| formula | case | functional | remark | result |
|---|---|---|---|---|
| the gas-phase ion-pair formation e⁻ + Ru(allyl)Br → RuBr⁻ + allyl⁺ + e⁻ | - | r2SCAN-D4//ωB97X-D3(BJ) | not checked against measurements | thermochemical threshold energy at 0 K 9.97 eV |
| H/a-InGaZnO₄ (12.0 atoms nm⁻² adsorbed on the clean surface) | 1.16 nm² cell | r2SCAN+rVV10 | a rebuilt layer, which a real surface needn't reach; from a provisional projection; one patch of a glass that a learned potential made | mean H-O ICOHP (added H bonded to 1 O) -9.24 eV; mean H-O bond order ICOBI (added H bonded to 1 O) 0.76 |
| Si(100)-(2×1) passivated with one F per dimer atom (two per dimer) | etch step F2(g) → F (on a further Si and a further Si) + F (on the site's own Si), with the surface's Si-Si parted (the first reaction of F2 near the Si-Ge back bond of (*Ge)2SiF2; once the site has reacted with 1 F2; Ge in place of three of the site's Si neighbours), 1.18 nm² cell | transition-state theory on HSE06-D3(BJ)//r2SCAN+rVV10 | r2SCAN+rVV10 missed its lab check on barriers; another bond may react more easily; the saddle may be that of another motion | log10 of the rate of crossing the barrier in s⁻¹ (from the gas at 1 Torr, per free site, 25 °C) 1.3; log10 of the rate of crossing the barrier in s⁻¹ (from the gas at 1 Torr, per free site, 250 °C) 2.1; log10 of the rate of crossing the barrier in s⁻¹ (from the gas at 1 Torr, per free site, 600 °C) 2.7 |
| InP | Au incorporated on the In sublattice (Au_In) | r2SCAN+rVV10 | - | Bader charge of the Au atom (defect charge 0) -0.12 e; Bader charge of the Au atom (defect charge -1) -0.17 e; Bader charge of the Au atom (defect charge -2) -0.22 e |